DFT results

| compound | case | functional | remark | result |
|---|---|---|---|---|
| Ru(acac)2(CO)2(ads) → Ru(CH3C(O)CHC(CH2)O)(acac)(CO)2(ads) + H(ads) on Si-precovered Ru(0001) (12.6 Si/nm²) | 1.59 nm² cell, acac: acetylacetonate | RPBE//rev-vdW-DF2 | the layer has a lower arrangement that the search missed; the search may have missed a lower arrangement of the layer; DFT didn't follow the whole path | saddle-point energy with respect to the gaseous reactant 2.54 eV |
| N2H4* dissociation to NH2NH* + H* on CO/Rh(111) with 9.9 CO species/nm² | surface cell area 1.01 nm² | RPBE//rev-vdW-DF2 | any barrier to entering the layer is left out | saddle-point energy with respect to the gaseous reactant 1.07 eV |
| reaction Ir(C2H4)2(acac)* → Ir(C2H4)2* + acac* on Ir(111) precovered with 2.5 acac per nm² | 1.61 nm² cell, acac: acetylacetonate | RPBE//rev-vdW-DF2 | the barrier may be far too high, as the path may not begin at the reactant's lowest pose | saddle-point energy with respect to the gaseous reactant 4.70 eV |
| MoOF4* dissociation to MoF4* + O* on C2H5/Mo(110) with 3.6 C2H5 species/nm² | surface cell area 1.12 nm² | optB88-vdW//rev-vdW-DF2 | the same calculation in rev-vdW-DF2 missed its lab check on clean surfaces' barriers | saddle-point energy with respect to the gaseous reactant -3.52 eV; change in transition-state energy from the clean surface, with both energies relative to the gas 0.07 eV |